Calculated properties

Task: estimate the TASK on r2SCAN geometries result for 4H-SiC (space group P6₃mc) with 1.56% of the C atoms replaced by As (7.6×10²⁰ cm⁻³) (r2SCAN cell dimensions of the dopant-free crystal, periodic neutral dopants, h site 4-fold coordinated by Si, local point group 3m, spin-orbit effects excluded) (remark: the same calculation in HSE06 missed its lab check; another form is close in energy, and other methods may prefer it).
Answer: optical effective mass of the conduction electrons 0.400 m_e and bare plasma energy 1.61 eV

Task: estimate the r2SCAN+rVV10 result for the reaction O-H* + MoO2Cl2 → O-MoO2Cl* + HCl at a full inhibitor layer of (dimethylamino)trimethylsilane (bound by SiMe3(NMe2) + H* → SiC3H9* + C2H7N; 2.7 per nm²), less one molecule per cell, on amorphous Al2O3 film surface with an areal OH density of 7.2/nm² (1.11 nm² periodic slab model) (remark: not checked against measurements; one patch of a glass that a learned potential made; the slab has a lower form).
Answer: transition-state energy relative to the separated reactants -0.73 eV, activation barrier from the adsorbed state 0.72 eV, energy change of reaction from isolated reactants to adsorbed products -1.03 eV and reaction energy between isolated reactants and isolated products -0.76 eV

Q: What does B2GP-PLYP-D3(BJ)//ωB97X-D3(BJ) give for the gas-phase reaction e + MnI(CO)2 → CO⁺ + MnI(CO) + 2e (remark: not checked against measurements; spin-contaminated)?
A: The thermodynamic threshold (T = 0 K) is 14.77 eV.

Task: estimate the HSE06 on r2SCAN geometries result for a Ga atom (bonded to 4 O; 3.45 Å from the defect) at an O vacancy holding one H (charge -1; as H on metal; the missing O was bonded to 3 In; nearest metals In at 1.9 Å, In at 2.0 Å, In at 2.2 Å, Zn at 3.0 Å and In at 3.1 Å) in glassy InGaZnO4 (remark: such values missed their lab check; a learned potential made the glass; it may ionize in a larger cell; metals trap two of the electrons, and in HSE06 such forms are almost never as stable as charge +1).
Answer: ⁷¹Ga quadrupolar coupling constant C_Q -24.0 MHz

Q: What does r2SCAN+rVV10 give for TiO2 in the rutile structure ((110) film at +3% biaxial strain, space group Ima2) (remark: not checked against measurements)?
A: The O contribution to the valence band maximum is 0.98, the CBM Ti fraction is 0.95 and the CBM O fraction is 0.05.

Task: estimate the r2SCAN+rVV10 result for bis(ethylcyclopentadienyl)ruthenium adsorbed on a full inhibitor layer of ethanol (bound by EtOH + OH* → C2H5O* + H2O; 5.9 per nm²) on amorphous HfO2 with 6.7 OH per nm² (1.19 nm² cell) (remark: not checked against measurements; one patch of a glass that a learned potential made).
Answer: adsorption energy for molecular (undissociated) adsorption, negative if favorable -0.78 eV

Task: estimate the r2SCAN+rVV10 result for H at the coincidence interface of Ru(0001) with two sheets of graphene (one solute atom per 0.82 nm², matched at 13:16 surface cells, rotated by 13.9°, graphene strained by -1% and -1%) (remark: not checked against measurements; an idealized interface, with no sites tried inside the graphene).
Answer: solute trapping energy at the most stable trap site relative to an interstitial site in bulk Ru, negative if trapped -0.49 eV

Q: What does harmonic transition-state theory on rev-vdW-DF2 give for CH3NH2(a) → CH3NH(a) + H(a) on the Ru(10-15) facet (remark: this method missed its lab check on barriers)?
A: The lg(k_fwd/s⁻¹) at 200 °C is 5.3, the lg(k_fwd/s⁻¹) at 300 °C is 6.6, the lg(k_fwd/s⁻¹) at 400 °C is 7.5, the lg(k_rev/s⁻¹) at 300 °C, site-normalised, unit coverages is 1.0 and the log₁₀ of the surface reaction probability per collision from the gas phase at 300 °C is 0.0.